Computed values

compound, symmetry, system, functional, remark, result, observed
TiV3O8, Immm, "(0 0 1) face, 9.8 Å film", DFT (PBE), -, vacuum work function 5.37 eV, -
NbWSi4, P2_1/m, -, PET-MAD-S 1.6 (machine-learned potential), -, cell volume per atom 13.9 A^3/atom, -
Ca2Ti2MnO8, C2/m, "neutral H interstitial, 26-atom cell", r2SCAN meta-GGA, -, total magnetization of the cell 7 μB; largest local spin magnetic moment μ_spin 2.940 μB, -
rutile HfO2, -, "(0 0 1) face, 4.8 Å film", DFT (PBEsol), -, E_vac − E_CBM 2.15 eV, HfO2 (phase not stated): electron affinity 2.5 eV
B1 PbS, -, "(0 0 1) face, 8.8 Å film", revPBE, -, theoretical min. direct gap 0.948 eV, "bulk PbS (rocksalt, Fm-3m): smallest direct gap 0.41 eV (300 K, direct)"
NbWS2Se2, P-6m2, "Sb at the W position, 25% Sb", DFT-LDA, doubtful, density of states within about 0.4 eV of the Fermi energy 0.544 states/eV per atom, -
Nb2O5, Pmmn, "(0 1 0) face, 6.4 Å film", HSE06@PBE, -, VBM depth below vacuum 7.02 eV, Nb2O5 (phase not stated): ionisation energy 7.79 eV
Sc2TiSiO7, Cm, "(0 1 0) face, 8.7 Å film", WC, doubtful: it includes the strain energy of another functional's geometry, surface energy 1.24 J m-2, -